First-principles data

r2SCAN on HSE06 geometries predicts that the (N_O + V_O) complex in α-aluminum oxide (R3̄c) (charge 0, spin 1/2, about C1 symmetry, nucleus: Al with 5 O at 1.84 to 1.94 Å, 3.39 Å from the atom with the most spin) (remark: the isotropic part lacks core polarization) has a ²⁷Al Fermi contact coupling A_iso of 186 MHz and a ²⁷Al anisotropic hyperfine constant b (A∥ = a + 2b) of 14.0 MHz.
hybrid DFT (HSE06) gives a V_N center in wurtzite aluminum nitride (charge 0, spin 1/2, about Cs symmetry, nucleus: Al with 4 N at 1.88 to 1.89 Å, 3.05 Å from the atom with the most spin) (remark: the isotropic part lacks core polarization) a ²⁷Al Fermi contact coupling A_iso of 20.2 MHz and a ²⁷Al anisotropic hyperfine constant b (A∥ = a + 2b) of 1.68 MHz.